DFT (r2SCAN) run on Ca2Co7P4 (Pmn2_1) finished: Bader volume averaged over Ca sites = 11.7 Å3, Bader volume averaged over Co sites = 11.7 Å3, Bader volume averaged over P sites = 15.9 Å3